Within r2SCAN with semicore states, an O atom (bonded to 1 In and 2 Ga at 1.84 to 2.14 Å) in amorphous InGaZnO4 (cooled at 270 K/ps) (defect-free, quenched sample 2) (remark: such values missed their lab check; a learned potential made the glass) is found to have a ¹⁷O NMR quadrupolar coupling parameter C_Q of 5.02 MHz.